| Compound | Space group | Case | Method | Remark | Result |
|---|---|---|---|---|---|
| pseudomorphic Al0.25Ga0.75N/GaN(0001) | - | Ga atom (bonded to 3 N at 1.96 to 2.00 Å; 1.9 Å from the defect's centre; 6.1 Å into the Al0.25Ga0.75N from the interface at the N face (000-1) of GaN) at an N vacancy (charge 0; spin moment 1 μB; 6.1 Å into the Al0.25Ga0.75N from the interface at the Ga face (0001) of GaN) in a stack | PBEsol ΔSCF on HSE06 geometries | atoms' shifts narrowly missed their lab check; one small model of the interface; the alloy is an ordered stand-in; the mean of any spin-split line; includes this model's interface dipole | Ga 2p core-level shift (CLS) from the mean binding energy inside the GaN in the absence of the defect -0.20 eV |
| non-crystalline Ga-Zn oxide of metal composition Ga:Zn = 1:1 | - | metal with a share of the trapped electrons at an O vacancy holding one H (charge -1; with two electrons trapped on metals) | HSE06 ΔSCF on r2SCAN geometries | not checked against measurements; a learned potential made the glass; without the cell's charged background, about 0.2 eV higher per unit of positive charge; some sites include a lasting rearrangement of the glass | Ga 2p BE shift vs. the defect-free film's Ga mean (average of 29 Ga sites) -0.56 eV; minimum Ga 2p core-level shift (CLS) across 29 Ga sites, referenced to the mean Ga binding energy in the defect-free film -1.20 eV; Ga 2p BE shift vs. the defect-free film's Ga mean (highest of 29 sites occupied by Ga) 0.03 eV; mean Ga 2p binding-energy shift of the 6 sites coordinated by 2 O and 1 H, referenced to the mean for Ga in the defect-free film -0.36 eV; Ga 2p ⟨ΔE_b⟩ over the 21 sites with bonds to 3 O (zero at the mean Ga binding energy of the film without defects) -0.62 eV |
| amorphous In-Ga-Zn oxide (In:Ga:Zn = 1:3:6) | - | Ga atom (neighbours O at 1.82, 1.84, 1.85 and 1.88 Å; nearest metal Zn at 2.84 Å; 3.35 Å from the defect) at an O vacancy (charge +2; the missing O was bonded to 1 Ga and 3 Zn; nearest metals Zn at 2.2 Å, Ga at 2.3 Å, Zn at 2.5 Å, Zn at 2.6 Å and Ga at 3.1 Å) | r2SCAN ΔSCF | not checked against measurements; a learned potential made the glass; includes a lasting rearrangement of the glass; without the cell's charged background, about 0.2 eV higher per unit of positive charge | Ga 2p XPS binding energy shift vs. the mean over Ga atoms in the defect-free film -0.11 eV |
| non-crystalline In-Ga oxide of metal composition In:Ga = 1:2 | - | Ga atom (with a share of the trapped electrons; neighbours O at 1.87, 1.89, 1.96 and 1.98 Å; nearest metal In at 2.71 Å; 1.7 Å from the defect) at an O vacancy (charge 0; the missing O was bonded to 1 In and 2 Ga; nearest metals Ga at 1.7 Å, In at 1.8 Å, Ga at 2.4 Å, Ga at 3.4 Å and Ga at 3.4 Å) | HSE06 ΔSCF on r2SCAN geometries | not checked against measurements; a learned potential made the glass; it may ionize in a larger cell | Ga 2p XPS binding energy shift vs. the mean over Ga atoms in the defect-free film -1.20 eV |
| zinc blende gallium arsenide | F-43m | Be-Se pair (Be_Ga–Se_As), charge 0, atom: Ga with 3 As at 2.44 to 2.45 Å and 1 Se at 2.55 Å, 2.6 Å from the defect | HSE06 ΔSCF on r2SCAN geometries | such values missed their lab check, which had only other elements; one k-point can split like atoms by about 0.3 eV | Ga 2p XPS chemical shift relative to the defect-free host 0.35 eV |
| non-crystalline In-Ga oxide of metal composition In:Ga = 1:1 | - | Ga atom (with a share of the trapped electrons; neighbours O at 1.89, 1.91, 2.06 and 2.08 Å; nearest metal In at 2.75 Å; 1.75 Å from the defect) at an O vacancy (charge 0; the missing O was bonded to 1 In and 2 Ga; nearest metals In at 1.5 Å, Ga at 1.8 Å, Ga at 2.5 Å, Ga at 3.0 Å and Ga at 3.6 Å) | HSE06 ΔSCF on r2SCAN geometries | not checked against measurements; a learned potential made the glass | Ga 2p XPS binding energy shift vs. the mean over Ga atoms in the defect-free film -0.35 eV |
| Ga2O3 in the amorphous phase | - | Ga atom (neighbours O at 1.85, 1.88 and 1.88 Å; H at 1.66 Å; nearest metal Ga at 2.97 Å; 1.66 Å from the defect) at an O vacancy holding two H (charge 0; as two H on metals; the missing O was bonded to 3 Ga; nearest metals Ga at 1.8 Å, Ga at 1.9 Å, Ga at 2.0 Å, Ga at 2.8 Å and Ga at 3.2 Å) | LAK ΔSCF on r2SCAN geometries | not checked against measurements; a learned potential made the glass | Ga 2p XPS binding energy shift vs. the mean over Ga atoms in the defect-free film 0.10 eV |
| a-In–Ga–Zn–O with cation ratio In:Ga:Zn = 1:4:1 | - | Ga atom (with a share of the trapped electrons; neighbours O at 1.91, 1.98 and 2.02 Å; nearest metal Ga at 2.65 Å; 1.55 Å from the defect) at an O vacancy holding one H (charge -1; as H on metal; the missing O was bonded to 2 Ga and 1 Zn; nearest metals Ga at 1.5 Å, Ga at 1.5 Å, Zn at 2.1 Å, Zn at 3.5 Å and Zn at 3.6 Å) | r2SCAN ΔSCF | not checked against measurements; a learned potential made the glass; metals trap two of the electrons, and in HSE06 such forms are almost never as stable as charge +1; without the cell's charged background, about 0.2 eV higher per unit of positive charge | Ga 2p XPS binding energy shift vs. the mean over Ga atoms in the defect-free film -0.54 eV |
| non-crystalline In-Ga oxide of metal composition In:Ga = 3:1 | - | Ga atom (neighbours O at 1.82, 1.83, 1.83 and 1.94 Å; nearest metal In at 3.06 Å; 3.17 Å from the defect) at interstitial H (charge +1; as a hydroxyl; nearest metals Ga at 2.5 Å, In at 2.5 Å, Ga at 2.7 Å, In at 2.7 Å and Ga at 3.0 Å) | LAK ΔSCF on r2SCAN geometries | not checked against measurements; a learned potential made the glass; includes a lasting rearrangement of the glass; without the cell's charged background, about 0.2 eV higher per unit of positive charge | Ga 2p XPS binding energy shift vs. the mean over Ga atoms in the defect-free film 0.09 eV |
| a-In–Ga–Zn–O with cation ratio In:Ga:Zn = 2:3:1 | - | Ga atom (neighbours O at 1.86, 1.90, 1.91 and 1.99 Å; H at 1.63 Å; nearest metal Ga at 3.00 Å; 1.63 Å from the defect) at an O vacancy with one H 2.9 Å away (charge -1; as H on metal; the missing O was bonded to 2 In and 2 Ga; the metals nearest to the vacant site are Zn at 0.9 Å, In at 2.2 Å, In at 2.4 Å, Ga at 2.6 Å and Zn at 3.4 Å) | HSE06 ΔSCF on r2SCAN geometries | not checked against measurements; a learned potential made the glass; metals trap two of the electrons, and in HSE06 such forms are almost never as stable as charge +1; without the cell's charged background, about 0.2 eV higher per unit of positive charge | Ga 2p XPS binding energy shift vs. the mean over Ga atoms in the defect-free film -0.37 eV |
| SiO2 film on the GaN(1-100) substrate | - | Ga atom (bonded to 1 H at 1.54 Å and 3 N at 1.97 to 2.01 Å; bonded to the added H; 0.7 Å into the GaN from the interface) at an N vacancy with added 2 H (charge 0; spin moment 1 μB; 0.3 Å into the amorphous SiO2 from the interface) in a stack | HSE06 ΔSCF | atoms' shifts narrowly missed their lab check; one small model of the interface; the mean of any spin-split line; atoms move off their sites; a lower structure may be missing | change in the same atom's Ga 2p binding energy on introducing the defect -0.40 eV |
| a-In–Ga–Zn–O with cation ratio In:Ga:Zn = 5:1:3 | - | Ga atom (neighbours O at 1.79, 1.83, 1.83 and 1.87 Å; nearest metal Zn at 3.07 Å), quenched sample no. 5, free of defects | r2SCAN ΔSCF | not checked against measurements; a learned potential made the glass | Ga 2p XPS binding energy shift vs. the mean over Ga atoms in the defect-free film -0.40 eV |
| amorphous HfO2 film on amorphous InGa3Zn2O8 | - | Ga atom (bonded to 4 O at 1.84 to 1.87 Å; 2.4 Å from the defect's centre; 2.3 Å into the amorphous InGa3Zn2O8 from the interface) at an O vacancy with added H (charge +3; 4.2 Å into the amorphous InGa3Zn2O8 from the interface) in a stack | HSE06 ΔSCF | atoms' shifts narrowly missed their lab check; one small model of the interface; includes a wider rearrangement of the stack; atoms move off their sites; the passivant doesn't stay bonded at the defect | Ga 2p BE shift (reference: mean peak position inside the amorphous InGa3Zn2O8, defect absent) 1.10 eV |
| a-In–Ga–Zn–O with cation ratio In:Ga:Zn = 3:2:1 | - | nearest metal to an H on metal at an O vacancy holding two H (charge +2) | HSE06 ΔSCF on r2SCAN geometries | not checked against measurements; a learned potential made the glass; without the cell's charged background, about 0.2 eV higher per unit of positive charge | Ga 2p BE shift vs. the defect-free film's Ga mean (average of 4 Ga sites) 0.23 eV; minimum Ga 2p core-level shift (CLS) across 4 Ga sites, referenced to the mean Ga binding energy in the defect-free film 0.06 eV; Ga 2p BE shift vs. the defect-free film's Ga mean (highest of 4 sites occupied by Ga) 0.32 eV |
| non-crystalline Ga-Zn oxide of metal composition Ga:Zn = 5:1 | - | nearest metal to an H on metal at an O vacancy holding two H (charge 0) | HSE06 ΔSCF on r2SCAN geometries | not checked against measurements; a learned potential made the glass; some sites include a lasting rearrangement of the glass | Ga 2p BE shift vs. the defect-free film's Ga mean (average of 16 Ga sites) -0.11 eV; minimum Ga 2p core-level shift (CLS) across 16 Ga sites, referenced to the mean Ga binding energy in the defect-free film -0.54 eV; Ga 2p BE shift vs. the defect-free film's Ga mean (highest of 16 sites occupied by Ga) 0.25 eV; intersite spread in the chemical shift of the Ga 2p photoelectron binding energy (1σ, restricted to the 16 sites where that atom is Ga) 0.24 eV; mean Ga 2p binding-energy shift of the 6 sites coordinated by 3 O and 1 H, referenced to the mean for Ga in the defect-free film -0.09 eV; mean Ga 2p binding-energy shift of the 3 sites coordinated by 3 O and 2 H, referenced to the mean for Ga in the defect-free film 0.20 eV |
| amorphous InGaZnO4 with a low mass density of 4.75 g cm⁻³ | - | nearest metal to an H on metal at an O vacancy holding two H (charge 0) | LAK ΔSCF on r2SCAN geometries | not checked against measurements; a learned potential made the glass; some sites include a lasting rearrangement of the glass | Ga 2p BE shift vs. the defect-free film's Ga mean (average of 8 Ga sites) 0.01 eV; minimum Ga 2p core-level shift (CLS) across 8 Ga sites, referenced to the mean Ga binding energy in the defect-free film -0.22 eV; Ga 2p BE shift vs. the defect-free film's Ga mean (highest of 8 sites occupied by Ga) 0.29 eV; intersite spread in the chemical shift of the Ga 2p photoelectron binding energy (1σ, restricted to the 8 sites where that atom is Ga) 0.19 eV; In 3d BE shift vs. the defect-free film's In mean (average of 6 In sites) 0.15 eV; minimum In 3d core-level shift (CLS) across 6 In sites, referenced to the mean In binding energy in the defect-free film -0.12 eV |
| diamond-cubic germanium | - | Ga-S pair (Ga_Ge–S_Ge), at the measured lattice, charge +1, atom: Ga with 3 Ge at 2.42 Å and 1 S at 2.60 Å, part of the defect | r2SCAN ΔSCF | such values missed their lab check, which had only other elements; one k-point can split like atoms by about 0.3 eV | Ga 2p BE shift referenced to the gallium-on-germanium defect with charge -1 1.03 eV; initial-state Ga 2p binding-energy shift with respect to the Ga_Ge defect with charge -1 0.89 eV; final-state component of the Ga 2p CLS (vs. Ga_Ge with q = -1) 0.14 eV |
| Al2O3 film on the GaN(0001) substrate | - | Ga atom (bonded to 4 N at 1.90 to 1.96 Å; 4.0 Å from the defect's centre; 3.5 Å into the GaN from the interface at the Ga face (0001) of GaN) at interstitial H (charge -1; 0.1 Å into the amorphous Al2O3 from the interface at the Ga face (0001) of GaN) in a stack | PBEsol ΔSCF on HSE06 geometries | atoms' shifts narrowly missed their lab check; one small model of the interface; the glass has partly ordered | change in the same atom's Ga 2p binding energy on introducing the defect -0.53 eV; Ga 2p ΔBE, initial-state part (with defect minus without, same atom) -0.51 eV; final-state contribution to the Ga 2p core-level shift relative to the same atom without the defect -0.02 eV |
| amorphous Ga-Zn oxide (Ga:Zn = 2:1) | - | Ga atom (with a share of the trapped electrons; neighbours O at 1.85, 2.00 and 2.00 Å; nearest metal Ga at 2.47 Å; 1.76 Å from the defect) at an O vacancy with one H 3.5 Å away (charge -1; as H on metal; the missing O was bonded to 2 Ga and 1 Zn; the metals nearest to the vacant site are Ga at 1.3 Å, Ga at 1.8 Å, Zn at 2.1 Å, Ga at 3.2 Å and Ga at 3.5 Å) | r2SCAN ΔSCF | not checked against measurements; a learned potential made the glass; metals trap two of the electrons; without the cell's charged background, about 0.2 eV higher per unit of positive charge | Ga 2p XPS binding energy shift vs. the mean over Ga atoms in the defect-free film -0.42 eV |
| amorphous In-Ga-Zn oxide (In:Ga:Zn = 2:1:3) | - | Ga atom (neighbours O at 1.79, 1.84, 1.88 and 1.88 Å; nearest metal Zn at 2.87 Å), defect-free, quenched sample 4 | r2SCAN ΔSCF | not checked against measurements; a learned potential made the glass | Ga 2p XPS binding energy shift vs. the mean over Ga atoms in the defect-free film 0.00 eV |
| a-In–Ga–Zn–O with cation ratio In:Ga:Zn = 1:3:2 | - | Ga atom (with a share of the trapped electrons; neighbours O at 1.83, 1.86 and 1.94 Å; nearest metal Ga at 2.39 Å; 1.69 Å from the defect) at an O vacancy (charge 0; the missing O was bonded to 2 Ga and 1 Zn; nearest metals Ga at 1.7 Å, Ga at 1.7 Å, Zn at 2.8 Å, Ga at 3.2 Å and Ga at 3.3 Å) | HSE06 ΔSCF on r2SCAN geometries | not checked against measurements; a learned potential made the glass | Ga 2p XPS binding energy shift vs. the mean over Ga atoms in the defect-free film -0.33 eV |
| wurtzite AlN | P63mc | Ga on Al's site next to Si on Al's site, charge -1, atom: Ga with 4 N at 2.08 to 2.62 Å, part of the defect | PBEsol ΔSCF on r2SCAN geometries | such values missed their lab check, which had only other elements | Ga 2p BE shift referenced to the gallium-on-aluminum defect with charge 0 -1.40 eV |
| non-crystalline Ga-Zn oxide of metal composition Ga:Zn = 1:5 | - | Ga atom (neighbours O at 1.81, 1.82 and 1.82 Å; H at 1.74 Å; nearest metal Ga at 3.03 Å; 1.74 Å from the defect) at an O vacancy holding one H (charge +1; as H on metal; the missing O was bonded to 2 Ga and 1 Zn; nearest metals Ga at 1.9 Å, Ga at 2.0 Å, Zn at 2.6 Å, Zn at 3.0 Å and Zn at 3.4 Å) | r2SCAN ΔSCF | not checked against measurements; a learned potential made the glass; without the cell's charged background, about 0.2 eV higher per unit of positive charge | Ga 2p XPS binding energy shift vs. the mean over Ga atoms in the defect-free film 0.42 eV |
| a-In–Ga–Zn–O with cation ratio In:Ga:Zn = 1:1:2 | - | Ga atom (neighbours O at 1.87, 1.89, 1.91 and 2.17 Å; H at 1.69 Å; nearest metal Zn at 2.93 Å; 1.69 Å from the defect) at an O vacancy with one H 2.4 Å away (charge -1; as H on metal; the missing O was bonded to 1 In, 1 Ga and 2 Zn; the metals nearest to the vacant site are Zn at 1.5 Å, Zn at 1.6 Å, In at 2.0 Å, Ga at 3.0 Å and Ga at 3.6 Å) | HSE06 ΔSCF on r2SCAN geometries | not checked against measurements; a learned potential made the glass; it may ionize in a larger cell; metals trap two of the electrons, and in HSE06 such forms are almost never as stable as charge +1; includes a lasting rearrangement of the glass; without the cell's charged background, about 0.2 eV higher per unit of positive charge | Ga 2p XPS binding energy shift vs. the mean over Ga atoms in the defect-free film -0.29 eV |